{"formula": "thermal ALD of NbSi2 on Si-terminated NbSi2(10-12) from NbH3Cp2, then SiH4, then H2", "case": "doses: 10 Pa for 2 s then 100 Pa for 10 s then 100 Pa for 10 s, with 5 s purges", "xc": "a mean-field microkinetic model on optB88-vdW//rev-vdW-DF2 (worse than guessing on published processes)", "remark": "this model missed its lab check; the model has no sink for the precursor's carbon, so any that stays limits growth; saturation is unsure, as dense layers rebuild the surface; no growth of NbSi2, with solid SiC favoured; that may be false, as this functional puts deposition too far uphill", "net Nb GPC at 100 °C [atoms/nm²]": 0.00, "net Si GPC at 100 °C [atoms/nm²]": 0.00, "net Nb GPC at 200 °C [atoms/nm²]": 0.00, "net Si GPC at 200 °C [atoms/nm²]": 0.00, "net Nb GPC at 300 °C [atoms/nm²]": 0.00, "net Si GPC at 300 °C [atoms/nm²]": 0.00}